Simulation summary

formula & space group & system & functional & remark & result & lab value \\
\hline
Al$_{2}$In$_{4}$B$_{2}$Sb$_{7}$As & No. 38 & - & r2SCAN & - & volume 28.2 Å³ per atom & - \\
ordered Hf$_{0.5}$Zr$_{0.5}$S$_{2}$ & No. 10 & isolated sheet, number of layers: 2 & PBEsol & - & electron affinity 5.41 eV & - \\
Ti2RuOs & Fm-3m & - & PBEsol & - & volume 14.2 Å³ per atom & - \\
ordered AlIn$_{0.5}$Ga$_{0.5}$O$_{3}$ & No. 146 & - & mBJ & - & mean electron mass 0.39 electron masses & - \\
(100) ordered PbS$_{0.8}$Se$_{0.2}$ surface & No. 139 & 6.3 Å thick & vdW-DF-C09 & doubtful: it includes the strain energy of another functional's geometry & surface energy 0.80 J/m² & - \\
NiAuSn8 & C222 & (010) surface, 5.8 Å film & PBE & - & mean distance to the nearest neighbour 2.721 Å; distance between the film's outermost nuclei 2.730 Å; shortest distance between two atoms 2.699 Å & - \\
ordered Sn$_{0.5}$Ge$_{0.5}$Se$_{2}$ & No. 82 & neutral Sn vacancy defect, +0.8% biaxial (001) strain, 30-atom supercell, elemental reference states & PBEsol & - & defect formation energy 2.53 eV & - \\
pyrite-type SiP2 & Pa-3 & (001) surface, 5.7 Å film & optB88-vdW & doubtful: it includes the strain energy of another functional's geometry & surface energy 0.60 J/m² & - \\
ordered In$_{0.8}$Al$_{0.2}$As & No. 160 & - & PET-MAD-S 1.6 (machine-learned potential) & - & elastic constant C44 23.63 GPa; Poisson's ratio (Hill average) 0.300; Vickers hardness (empirical estimate) 4.067 GPa & - \\
NbTaHfSr$_{3}$O$_{9}$ & No. 38 & - & r2SCAN & - & volume 13.4 Å³ per atom & - \\
AlYO$_{3}$ & No. 74 & - & HSE06+D3(BJ)-ATM & - & calculated widest gap near the Fermi level 6.017 eV; calculated gap between filled and empty levels 6.017 eV & - \\
ordered Hf$_{0.5}$Ti$_{0.5}$N & No. 5 & neutral Ti vacancy defect (site 1 of 3), simulation box of 36 atoms & PBEsol & - & mean outward shift of the defect site's first shell of neighbours 0.083 Å; largest shift of a host atom 0.096 Å & - \\
anhydrite (CaSO$_{4}$) & - & (100) surface, 10.5 Å thick & PBEsol0 & - & calculated smallest direct gap 8.244 eV & - \\
ordered Al$_{0.75}$Ga$_{0.25}$N & No. 156 & Si dopant on a Ga site (site 1 of 2), 25% Si-doped & PBE & - & lattice constant a 3.150 Å; lattice constant c 20.23 Å; mean distance from the doped site to its 4 nearest neighbours 1.866 Å; change in volume per atom -0.419 % & - \\
ZnMg$_{2}$O$_{3}$ & No. 71 & - & PBE & - & lattice constant a 3.029 Å; lattice constant b 4.275 Å; lattice constant c 9.073 Å; density 4.580 g/cm³; mean distance to the nearest neighbour 2.122 Å; shortest distance between two atoms 2.115 Å & - \\
Al$_{2}$CuNi & No. 123 & Ag dopant on a Cu site, 12.5% Ag-doped & r2SCAN & - & density of states within about 0.4 eV of the Fermi level 0.226 states/eV per atom & - \\
WTiBi$_{2}$O$_{8}$ & No. 5 & N dopant on an O site (site 4 of 4), 12.5% N-doped & SCAN & - & net spin moment of the cell 1 μB; largest spin moment on one atom 0.585 μB & - \\
(100) GeSc$_{2}$SeTe$_{3}$ surface & No. 44 & 8.6 Å thick & PBE & - & electron affinity 4.16 eV & - \\
PdNiGe2 & Pmn21 & (100) surface, 5.3 Å film & PBEsol & - & mean distance to the nearest neighbour 2.354 Å; distance between the film's outermost nuclei 3.551 Å; shortest distance between two atoms 2.296 Å & - \\
Ta$_{2}$O$_{5}$ & No. 59 & - & PBE & doubtful: it includes the strain energy of another functional's geometry & energy of formation -2.94 eV per atom & Ta2O5 (phase not stated): formation enthalpy -2090 kJ/mol, or -3.09 eV/atom (298 K) \\
SnTiS$_{4}$ & No. 8 & isolated sheet, number of layers: 3 & PBE+D3(BJ) & - & calculated band gap 0.00 eV & - \\
As & - & substitutional Te in a sheet, 1 out of 32 & HSE06 & doubtful & net spin moment of the cell 1 μB & - \\
δ-TiH2 & Fm-3m & (111) surface, 15.3 Å film & PBEsol & - & work function 4.25 eV & - \\
BaSrO2 & P4/mmm & (110) surface, 5.4 Å film & PBEsol & - & ionization potential 2.86 eV & - \\